At the dielectric-dependent PBE0 level, a-Y0.7Mg0.3O1.35/GaN (remark: a learned potential made the glass) shows a calculated E_g,ins of 5.642 eV.